Simulation summary

crystal & symmetry & system & expt. & theory & remark & formation energy [eV atom⁻¹] \\
\hline
Cr$_2$O$_3$S$_3$ & Cmm2 & - & - & DFT (LDA) & doubtful: it includes the strain energy of another functional's geometry & -0.9 \\
Na2Te & Pnma & - & Na2Te (Fm-3m): formation enthalpy -349.4 kJ/mol (298 K) & DFT (LDA) & doubtful: it includes the strain energy of another functional's geometry & -0.9 \\
Pb$_7$GeO$_8$ & Cm & - & - & PW91 & doubtful: it includes the strain energy of another functional's geometry & -1.1 \\
ThMoB4 & Cmmm & - & - & BLYP & doubtful: it includes the strain energy of another functional's geometry & -0.5 \\
Ta3Nb3C4 & P3m1 & - & - & DFT-r2SCAN & - & -0.5 \\
Sn$_2$In$_3$CuAg$_2$ & Pm & - & - & DFT (LDA) & - & 0.1 \\
Zn$_3$GeO$_4$ & R3m & - & - & DFT (LDA) & doubtful: it includes the strain energy of another functional's geometry & -1.4 \\
NiCo$_3$Si$_8$ & Cmmm & - & - & DFT-PBEsol & - & -0.6 \\
Ag2Al2Se3Te & C2 & - & - & PET-MAD-S 1.6+D3(BJ) (machine-learned potential) & - & -0.6 \\
SnGe$_2$S$_3$ & Cm & - & - & PET-OMAD-S (machine-learned potential) & doubtful: it relaxed to a cell whose proportions differ from the given one's by over 8% & -0.3 \\
ZnCd$_3$Te$_2$Se$_2$ & Pm & - & - & WC & doubtful: it includes the strain energy of another functional's geometry & -0.5 \\
CsLu2CAs & P4mm & - & - & DFT-r2SCAN & doubtful: it includes the strain energy of another functional's geometry & -0.6 \\
Au4PbSnP4 & Amm2 & - & - & DFT-PBE & - & -0.2 \\
Mg2Sn3O5 & R3m & - & - & DFT-PBEsol & - & -1.6 \\
NbLaO$_4$ & P-4m2 & - & - & RPBE & doubtful: it includes the strain energy of another functional's geometry & -2.7 \\
Ni$_3$Pt$_2$PdSi$_6$ & P4mm & - & - & DFT-PBEsol & - & -0.6 \\
NbPb$_2$InO$_6$ & P4/mmm & - & - & SevenNet-0 (machine-learned potential) & - & -1.7 \\
HfNbN2 & Ama2 & - & - & PET-MAD-S 1.6 (machine-learned potential) & - & -1.6 \\
NbTa$_3$TiC$_5$ & R3m & - & - & DFT-PBE & - & -0.7 \\
SnPb$_2$GeS$_4$ & - & 2D sheet & - & DFT-PBE & doubtful: it includes the strain energy of another functional's geometry & -0.4 \\
Al$_4$ScInN$_6$ & P3m1 & - & - & PET-MAD-S 1.6 (machine-learned potential) & - & -1.3 \\
NiAs & P6$_3$/mmc & initially wurtzite & NiAs (hexagonal, P63/mmc): formation enthalpy -72 kJ/mol (298 K) & DFT-PBEsol & doubtful: it includes the strain energy of another functional's geometry & 0.0 \\
Ta$_2$LuLaO$_8$ & P2 & - & - & DFT-r2SCAN & - & -3.5 \\
Cd$_2$PbTe$_3$ & P3m1 & - & - & PET-OMat-S (machine-learned potential) & - & -0.4 \\